Task: estimate the PET-MAD-S 1.6+D3(BJ) (machine-learned potential) result for a two-dimensional crystal of InSbSeTe2 [#160] (1 layer).
Answer: E_f -0.3 eV/atom

Q: What does DFT-PBE give for TiCuAl3 [P3m1] (remark: doubtful: it includes the strain energy of another functional's geometry)?
A: The E_f is -0.1 eV/atom.